TiNiPd$_2$ (space group Cmcm) by r2SCAN -> rms group velocity of electrons at the Fermi energy 3.06 10⁵ m/s, ω$_p$,a 2.12 eV, plasma frequency along the b axis 1.93 eV, unscreened plasma frequency along c 2.36 eV
Ta$_3$NbMo$_2$C$_2$N$_4$ (space group Amm2) by r2SCAN -> E$_f$ -0.93 eV atom⁻¹
Ba2AgBi (space group Fm-3m), temperature: 300, bands: hse06, carriers: holes, doping: 19 by perturbation theory (r2SCAN) -> high-frequency dielectric constant ε$_∞$ used in the AMSET calculation 25.7
Cd$_4$BeSe$_5$ (space group I-4) by HSE06 -> calculated band-gap energy 1.97 eV
Zr4TiN5 (space group I4/m) by r2SCAN -> shear modulus G 159 GPa, E 396 GPa
LaMgSiN3 (space group Cc) by HSE06 -> calculated minimum direct band gap 3.03 eV, calculated SOC-corrected band gap 2.86 eV, density 4.82 g/cm³, formation energy ΔE$_{cp}$ relative to the most competing phases 48 meV per atom
BN (space group F-43m) by r2SCAN -> E$_f$ -1.30 eV atom⁻¹ [expt.: formation enthalpy = -266.8 kJ/mol (cubic (c-BN), 298 K, fluorine combustion calorimetry)]
3C-SiC by G0W0 from r2SCAN -> calculated E$_g$,dir − E$_g$ (G0W0, no excitonic effects) 3.45 eV